{"compound": "Au(100) slab, initially bare, with H surface coverage of 11.9 atoms per square nanometre", "system": "removal of one surface atom as AuH(g), 1.34 nm² cell", "method": "RPBE//r2SCAN+rVV10", "remark": "not checked against measurements; an upper bound", "removal energy (at the easiest site found, with any ligands taken from the surface) [eV]": 1.26}
{"compound": "initially bare GaAs(110), after adsorbing 8.9 H per nm²", "system": "removal of one surface atom as AsH3(g), 1.35 nm² cell", "method": "RPBE//r2SCAN+rVV10", "remark": "not checked against measurements; an upper bound", "removal energy (at the easiest site found, with any ligands taken from the surface) [eV]": 1.44}
{"compound": "aminated monoclinic HfO2(001), with 3.8 bridging NH2 and 3.8 bridging OH per nm², after adsorbing 3.8 HF per nm²", "system": "removal of one surface atom as H2O(g), 1.05 nm² cell", "method": "RPBE//r2SCAN+rVV10", "remark": "not checked against measurements; a rebuilt layer, which a real surface needn't reach; an upper bound; the starting surface has a lower form", "removal energy (at the easiest site found, with any ligands taken from the surface) [eV]": 1.27}
{"compound": "diamond(111), with one H on each top C atom, after adsorbing 13.7 H per nm²", "system": "removal of one surface atom as CH2(g), 0.88 nm² cell", "method": "HSE06//r2SCAN+rVV10", "remark": "not checked against measurements; a rebuilt layer, which a real surface needn't reach; an upper bound", "removal energy (at the easiest site found, with any ligands taken from the surface) [eV]": 6.68}
{"compound": "initially bare tetragonal SrTiO3(001), TiO2-ended, after adsorbing 9.9 HF per nm²", "system": "removal of one surface atom as SrF2(g), 1.21 nm² cell", "method": "HSE06//r2SCAN+rVV10", "remark": "not checked against measurements; a rebuilt layer, which a real surface needn't reach; an upper bound", "removal energy (at the easiest site found, with any ligands taken from the surface) [eV]": 4.77}
{"compound": "hexagonal La2O3(0001) with 7.5 HBr nm⁻² adsorbed on the initially clean surface", "system": "removal of one surface atom as LaBr3(g), 1.20 nm² cell", "method": "HSE06//r2SCAN+rVV10", "remark": "not checked against measurements; a rebuilt layer, which a real surface needn't reach; an upper bound", "removal energy (at the easiest site found, with any ligands taken from the surface) [eV]": 5.48}
{"compound": "Mo(100) slab, initially bare, with Br surface coverage of 1.3 atoms per square nanometre", "system": "removal of one surface atom as Mo(g), 0.79 nm² cell", "method": "rev-vdW-DF2//r2SCAN+rVV10", "remark": "not checked against measurements; a rebuilt layer, which a real surface needn't reach; an upper bound; r2SCAN+rVV10's magnetism here may be an artefact", "removal energy (at the easiest site found, with any ligands taken from the surface) [eV]": 7.15}
{"compound": "initially bare ZrN(100), after replacing 9.5 N per nm² by 2 O each", "system": "removal of one surface atom as NO(g), 0.84 nm² cell", "method": "r2SCAN+rVV10", "remark": "not checked against measurements; a rebuilt layer, which a real surface needn't reach; an upper bound; the slab may be too thin", "removal energy (at the easiest site found, with any ligands taken from the surface) [eV]": 11.72}
{"compound": "initially bare Si0.5Ge0.5(100), with buckled dimers (p(2×2)), after adsorbing 6.5 O per nm²", "system": "removal of one surface atom as SiO(g), 1.23 nm² cell", "method": "rev-vdW-DF2//r2SCAN+rVV10", "remark": "not checked against measurements; a rebuilt layer, which a real surface needn't reach; an upper bound; one random arrangement of the alloy", "removal energy (at the easiest site found, with any ligands taken from the surface) [eV]": 2.91}
{"compound": "Rh(111) slab, initially bare, with I surface coverage of 8.0 atoms per square nanometre", "system": "removal of one surface atom as RhI(g), 0.75 nm² cell", "method": "RPBE//r2SCAN+rVV10", "remark": "not checked against measurements; an upper bound; r2SCAN+rVV10's magnetism here may be an artefact", "removal energy (at the easiest site found, with any ligands taken from the surface) [eV]": 3.07}
{"compound": "HBr-covered MgO(100) (11.4 HBr/nm², initially bare)", "system": "removal of one surface atom as H2O(g), 1.41 nm² cell", "method": "RPBE//r2SCAN+rVV10", "remark": "not checked against measurements; a rebuilt layer, which a real surface needn't reach; an upper bound", "removal energy (at the easiest site found, with any ligands taken from the surface) [eV]": 0.07}
{"compound": "W(100) slab, initially bare, with F surface coverage of 1.3 atoms per square nanometre", "system": "removal of one surface atom as WF(g), 0.80 nm² cell", "method": "rev-vdW-DF2//r2SCAN+rVV10", "remark": "not checked against measurements; an upper bound; r2SCAN+rVV10's magnetism here may be an artefact", "removal energy (at the easiest site found, with any ligands taken from the surface) [eV]": 9.01}
{"compound": "Si(100) slab with N surface coverage of 3.4 atoms per square nanometre, built from the bare p(2×2) surface with buckled dimers", "system": "removal of one surface atom as Si(g), 1.18 nm² cell", "method": "r2SCAN+rVV10", "remark": "not checked against measurements; a rebuilt layer, which a real surface needn't reach; an upper bound", "removal energy (at the easiest site found, with any ligands taken from the surface) [eV]": 5.65}
{"compound": "S/CoSi2(111) (Si-Co-Si trilayer termination) at 3.6 S nm⁻², from the clean surface", "system": "removal of one surface atom as SiS(g), 1.10 nm² cell", "method": "rev-vdW-DF2//r2SCAN+rVV10", "remark": "not checked against measurements; a rebuilt layer, which a real surface needn't reach; an upper bound", "removal energy (at the easiest site found, with any ligands taken from the surface) [eV]": 2.71}
{"compound": "previously adsorbate-free (110) face of rutile-structure TiO2 in which 2 bromine atoms take the place of each of 5.2 oxygen atoms per nm²", "system": "removal of one surface atom as TiBr4(g), 1.15 nm² cell", "method": "rev-vdW-DF2//r2SCAN+rVV10", "remark": "not checked against measurements; a rebuilt layer, which a real surface needn't reach; an upper bound; sensitive to the slab's thickness", "removal energy (at the easiest site found, with any ligands taken from the surface) [eV]": 1.85}
{"compound": "Ge(110):H with one H on every top-layer Ge atom, after uptake of 4.4 HCl per nm²", "system": "removal of one surface atom as GeCl4(g), 1.36 nm² cell", "method": "HSE06//r2SCAN+rVV10", "remark": "not checked against measurements; a rebuilt layer, which a real surface needn't reach; an upper bound", "removal energy (at the easiest site found, with any ligands taken from the surface) [eV]": 1.41}
{"compound": "4H-SiC(0001), with one H on each top Si atom, after adsorbing 12.2 H per nm²", "system": "removal of one surface atom as CH4(g), 0.98 nm² cell", "method": "RPBE//r2SCAN+rVV10", "remark": "not checked against measurements; a rebuilt layer, which a real surface needn't reach; an upper bound; on the hexagonally stacked one of this polytype's two terraces", "removal energy (at the easiest site found, with any ligands taken from the surface) [eV]": 1.20}
{"compound": "initially clean rutile SnO2(110) with 7.0 adsorbed HBr molecules per nm²", "system": "removal of one surface atom as SnBr4(g), 1.29 nm² cell", "method": "HSE06//r2SCAN+rVV10", "remark": "not checked against measurements; a rebuilt layer, which a real surface needn't reach; an upper bound; sensitive to the slab's thickness", "removal energy (at the easiest site found, with any ligands taken from the surface) [eV]": 1.53}
{"compound": "Cl/In0.5Ga0.5As(110) with 2.7 Cl atoms nm⁻² adsorbed on the originally clean surface", "system": "removal of one surface atom as AsCl3(g), 1.46 nm² cell", "method": "rev-vdW-DF2//r2SCAN+rVV10", "remark": "not checked against measurements; a rebuilt layer, which a real surface needn't reach; an upper bound; the alloy is an ordered stand-in", "removal energy (at the easiest site found, with any ligands taken from the surface) [eV]": 3.50}
{"compound": "initially bare Nb(110), after adsorbing 13.0 O per nm²", "system": "removal of one surface atom as NbO2(g), 0.92 nm² cell", "method": "r2SCAN+rVV10", "remark": "not checked against measurements; an upper bound", "removal energy (at the easiest site found, with any ligands taken from the surface) [eV]": 8.21}
{"compound": "HBr-treated Al2O3(1-102) (alpha phase, bare before treatment, 8.2 molecules adsorbed per nm²)", "system": "removal of one surface atom as H2O(g), 1.22 nm² cell", "method": "HSE06//r2SCAN+rVV10", "remark": "not checked against measurements; a rebuilt layer, which a real surface needn't reach; an upper bound", "removal energy (at the easiest site found, with any ligands taken from the surface) [eV]": 1.71}
{"compound": "hydroxylated m-ZrO2(001) (7.5 bridging OH/nm²) after adsorption of 1.9 HF/nm²", "system": "removal of one surface atom as H2O(g), 1.07 nm² cell", "method": "HSE06//r2SCAN+rVV10", "remark": "not checked against measurements; an upper bound", "removal energy (at the easiest site found, with any ligands taken from the surface) [eV]": 0.99}
{"compound": "initially bare Ag(111), after adsorbing 13.9 N per nm²", "system": "removal of one surface atom as Ag(g), 0.86 nm² cell", "method": "rev-vdW-DF2//r2SCAN+rVV10", "remark": "not checked against measurements; a rebuilt layer, which a real surface needn't reach; an upper bound; the slab may be too thin", "removal energy (at the easiest site found, with any ligands taken from the surface) [eV]": 3.56}
{"compound": "initially bare NbN(100), after replacing 1.3 N per nm² by 3 Cl each", "system": "removal of one surface atom as NbCl(g), 0.78 nm² cell", "method": "rev-vdW-DF2//r2SCAN+rVV10", "remark": "not checked against measurements; an upper bound", "removal energy (at the easiest site found, with any ligands taken from the surface) [eV]": 8.38}
{"compound": "initially bare NiSi(010), in the setting Pnma, whose b is the shortest axis, after adsorbing 7.1 O per nm²", "system": "removal of one surface atom as SiO(g), 1.13 nm² cell", "method": "r2SCAN+rVV10", "remark": "not checked against measurements; a rebuilt layer, which a real surface needn't reach; an upper bound; the starting surface has a lower form", "removal energy (at the easiest site found, with any ligands taken from the surface) [eV]": 4.76}
{"compound": "Ru(10-10) slab, initially bare, with F surface coverage of 13.1 atoms per square nanometre", "system": "removal of one surface atom as Ru(g), 0.92 nm² cell", "method": "rev-vdW-DF2//r2SCAN+rVV10", "remark": "not checked against measurements; an upper bound; r2SCAN+rVV10's magnetism here may be an artefact", "removal energy (at the easiest site found, with any ligands taken from the surface) [eV]": 6.79}
{"compound": "GaN(10-10), with one NH2 on each top Ga and one H on each top N, after adsorbing 6.1 HCl per nm²", "system": "removal of one surface atom as GaCl3(g), 0.99 nm² cell", "method": "RPBE//r2SCAN+rVV10", "remark": "not checked against measurements; an upper bound", "removal energy (at the easiest site found, with any ligands taken from the surface) [eV]": 0.96}
{"compound": "initially bare bixbyite In2O3(111), after replacing 5.1 O per nm² by 2 F each", "system": "removal of one surface atom as InF3(g), 1.78 nm² cell", "method": "RPBE//r2SCAN+rVV10", "remark": "not checked against measurements; a rebuilt layer, which a real surface needn't reach; an upper bound", "removal energy (at the easiest site found, with any ligands taken from the surface) [eV]": 2.48}
{"compound": "restructured amorphous InGaZnO4 surface bearing OH groups following uptake of 5.2 HCl per nm²", "system": "removal of one surface atom as GaCl3(g), 1.16 nm² cell", "method": "rev-vdW-DF2//r2SCAN+rVV10", "remark": "not checked against measurements; a rebuilt layer, which a real surface needn't reach; an upper bound; one patch of a glass that a learned potential made", "removal energy (at the easiest site found, with any ligands taken from the surface) [eV]": 3.87}
{"compound": "Ir(100) slab, initially bare, with F surface coverage of 6.8 atoms per square nanometre", "system": "removal of one surface atom as Ir(g), 1.18 nm² cell", "method": "RPBE//r2SCAN+rVV10", "remark": "not checked against measurements; an upper bound", "removal energy (at the easiest site found, with any ligands taken from the surface) [eV]": 6.54}